Task: estimate the HSE06 ΔSCF on r²SCAN geometries result for Se<sub>O</sub> in monoclinic ZrO<sub>2</sub> (charge +2, on the O site with 3 Zr at 2.05 to 2.16 Å, atom: Se with 2 O at 1.92 to 2.28 Å and 6 Zr at 2.52 to 3.52 Å, part of the defect) (remark: such values missed their lab check, which had only other elements).
Answer: Se 3d core-level shift with respect to Se_O in the 0 charge state 2.65 eV

Q: What does HSE06 on r²SCAN+rVV10 geometries give for wurtzite GaN with Zn on 8.33% of the cation sites and Si on 8.33% of the cation sites ((0001) film at +2% biaxial strain, one quasi-random Ga40Zn4Si4N48 cell, uniform polarization reversal through the layered hexagonal structure)?
A: The computed E<sub>g</sub> (at the transition state) is 2.82 eV.

Q: What does DFT-LDA give for perovskite BaTiO3 with 2 Pb for Ba in 8 formula units (one quasi-random cell, stress-free, space group Cm, pseudocubic axes a ≤ b ≤ c, single domain at 0 K and fixed strain) (remark: the same calculation in r2SCAN+rVV10 missed its lab check; the cell is polar, so this may be a frozen ferroelectric's response)?
A: The average static permittivity ⟨ε<sub>s</sub>⟩ is 202, the static k-value in the a direction is 271, the ε<sub>b</sub>(0) is 271 and the static dielectric tensor component ε<sub>cc</sub> is 64.8.

Q: What does r²SCAN+rVV10 give for the band of the bend of SiH bonded to three Si (the lower in wavenumber of 2 such; one mode per cell) at the reacting site after the step BH3(g) → BH2* + H* (at neighbouring atoms of two dimers in one row (bare Si and bare Si)) on otherwise H-terminated Si(001)-2×1 (slab model with a cell area of 2.4 nm²) (remark: the product may have lower forms)?
A: The harmonic frequency is 607 1/cm and the ν̃_harm with H replaced by ²H is 457 1/cm.

Task: estimate the PBEsol on r²SCAN geometries result for Zr-site Pd in amorphous Zr<sub>41</sub>Si<sub>11</sub>N<sub>48</sub> (averaged over sites) (remark: not checked against measurements; a learned potential made the glass; some hops differ from the host atom's; other atoms move most in some hops; some hops don't start from their lowest state; sites were chosen for an easy hop of the host's atom).
Answer: Q − Q<sub>self</sub> for the vacancy hop, with Zr as the self-diffusing atom (barrier difference less binding) -1.58 eV

Q: What does LDA on r²SCAN+rVV10 geometries give for the 6-cation-layer unsupported (101) slab of anatase TiO<sub>2</sub> (space group I41/amd) (1 La (on Ti) + 1 H (interstitial) per 39 Å² 2×1 cell, clean faces, dopants in the first cation layer) (remark: not checked against measurements)?
A: The solution energy (taking up hexagonal La2O3 and H2O and giving off rutile TiO2) is -0.278 eV per La and the dopant-induced shift in the vacuum-level step ΔE<sub>vac</sub> (dopant side minus far side) is -2.19 eV.

Q: What does r²SCAN on HSE06 geometries give for the W<sub>Hf</sub>-Va<sub>O</sub> associate in ordered Hf<sub>0.5</sub>Zr<sub>0.5</sub>O<sub>2</sub> (space group No. 7) (polar orthorhombic phase, Hf and Zr in alternate (001) planes, charge +3, spin 1/2, on the O site with 2 Hf and 2 Zr at a mean 2.19 Å, about C1 symmetry, nucleus: W with 6 O at 1.81 to 2.13 Å, part of the defect and with the most spin) (remark: transition-metal guests' couplings missed their lab check; the orbital term is left out, and may be large; the isotropic part lacks core polarization; in a test radical the isotropic part was over 25% off the all-electron value)?
A: The anisotropic ¹⁸³W hyperfine coupling constant b (A∥ = a + 2b) is -30.1 MHz.

Q: What does PBEsol ΔSCF on r²SCAN+rVV10 geometries give for a C atom (in a molecule with no bond to the surface; bonded to 3 H and N) of intact adsorbed MeNH2 on a-SiO<sub>2</sub> with OH coverage of 4.1 nm⁻² (surface coverage 0.69 nm⁻²) (remark: its lab check passed, but had no case like this; one small patch, and a learned potential made the glass; the surface is metastable, as it has a lower form)?
A: The BE(C 1s) relative to E<sub>vac</sub> of the surface prior to adsorption (single-line experimental calibration) is 291.69 eV.

Task: estimate the PBEsol ΔSCF on r²SCAN+rVV10 geometries result for a C atom (bonded to 3 H and C; one of 6 alike) of intact adsorbed Mo(NtBu)2(NMe2)2 on pristine molybdenum (110) substrate (surface coverage 0.65 nm⁻²) (remark: not checked against measurements; at best metastable, as a reacted form is lower).
Answer: core-level C 1s binding-energy shift (relative to C bonded to 3 H and C in gaseous Mo(NtBu)2(NMe2)2, after adding the adsorbate-free surface's work function) -0.54 eV

Q: What does r²SCAN give for Zr-site Hf in amorphous Zr<sub>41</sub>Si<sub>11</sub>N<sub>48</sub> (averaged over sites) (remark: a learned potential made the glass)?
A: The Bader charge on the Hf atom is 2.20 e, the QTAIM atomic volume of Hf is 12.0 Å³, the magnetic moment of Hf is 0 μB and the minimum interatomic distance to Hf is 2.05 Å.

Q: What does RPBE//r²SCAN+rVV10 give for the reaction Ga(SCH3)2* + F* + CH3SH(g) → Ga(SCH3)3* + HF(g) at a top Ga atom (originally bonded to 5 F) on fivefold site on the (01-12) surface of GaF<sub>3</sub> (in-plane supercell area: 2.01 nm2) (remark: not checked against measurements; a state may be metastable)?
A: The energy change on ligand uptake is 0.34 eV.

Task: estimate the rev-vdW-DF2 result for Zr in place of one Ti atom 4.0 Å below the Al-terminated Al3Ti(110) surface (remark: this method missed its lab check on pure metals).
Answer: substitutional energy of Zr at the Ti site (μ_Zr and μ_Ti from the pure solids) -0.12 eV

Task: estimate the HSE result for As on Zn's site in zinc-blende ZnS (space group F-43m).
Answer: zero-phonon line energy E<sub>ZPL</sub> for capture of a hole by the defect with charge 0 2.00 eV, Franck–Condon shift for hole capture at charge 0 0.88 eV, mean phonon energy E<sub>ph</sub> for capture of a hole by the 0 charge state 19 meV, lower limit of the Huang-Rhys parameter for hole capture at q = 0 45.7, ΔE<sub>b</sub> (classical, nonradiative hole capture, q = 0) 0.36 eV and luminescence band maximum for radiative capture of a hole by the defect with charge 0 1.12 eV

Q: What does ωB97X-D3(BJ) give for the transition state of the gas-phase protolysis Hf(N(CH3)2)3Cp + N2H4 → Hf(N(CH3)2)3(NH2NH) + CpH (reaction path with spin multiplicity 1)?
A: The length of the Hf-C bond being cleaved is 2.99 Å, the MBO of the breaking Hf–C bond is 0.40, the length of the H-N bond being cleaved is 1.42 Å, the MBO of the breaking H–N bond is 0.33, the length of the developing hafnium–nitrogen bond is 2.18 Å and the forming-bond Hf-N Mayer BO is 0.94.

Task: estimate the HSE result for N<sub>S</sub> in 2H-WS<sub>2</sub> (2H phase, experimental lattice constants, charge state -1, C_3v symmetry).
Answer: interatomic distance d_N–W from the defect N, averaged over 3 adjacent W atoms 2.016 Å

Q: What does HISS give for substitutional Ti on an Ga site near the amorphous Al<sub>2</sub>O<sub>3</sub>/amorphous InGaZnO<sub>4</sub> interface (site in the amorphous InGaZnO<sub>4</sub> film, 0.5 Å off interface 2, CN = 5 (O)) (remark: one site in one model; shallow levels aren't counted)?
A: The lowest-formation-energy charge state across the whole amorphous InGaZnO<sub>4</sub> band gap is 1 e.